Calculated properties

A slab cut parallel to the (100) plane of Sc5HfN4 (around 13 Å in thickness, indices relative to the ordered structure's axes, outermost Sc exchanged for Al) was studied in DFT-LDA, where its E_vac − E_F equals 3.8 eV.
Within DFT (PBEsol), ordered Zn0.25Cd0.75S0.25Se0.5Te0.25 (space group Amm2) is found to have a formation energy from the elements of -0.5 eV/atom.